{"compound": "2H-aluminum nitride", "system": "complex formed by a germanium atom occupying an aluminum lattice site and an oxygen atom occupying a nitrogen lattice site, charge +1, spin 1/2, about Cs symmetry, nucleus: Al with 1 O at 1.83 Å and 3 N at 1.86 to 1.89 Å, 3.29 Å from the atom with the most spin, mean of 2 alike", "method": "PBEsol on HSE06 geometries", "remark": "this charge is never the stable one; the isotropic part lacks core polarization", "²⁷Al Fermi contact coupling A_iso [MHz]": -3.25, "b(²⁷Al) = (A∥ − A_iso)/2 [MHz]": 0.78}
{"compound": "θ-aluminum oxide", "system": "complex formed by a magnesium atom occupying an aluminum lattice site and a magnesium atom occupying an aluminum lattice site, charge 0, spin 1, on the Al site with 6 O at a mean 1.93 Å and the Al site with 6 O at a mean 1.93 Å, about Ci symmetry, nucleus: Al with 4 O at 1.73 to 1.82 Å, 1.82 Å from the atom with the most spin, mean of 2 alike", "method": "r2SCAN on HSE06 geometries", "remark": "the isotropic part lacks core polarization", "²⁷Al Fermi contact coupling A_iso [MHz]": -9.99, "b(²⁷Al) = (A∥ − A_iso)/2 [MHz]": 0.47}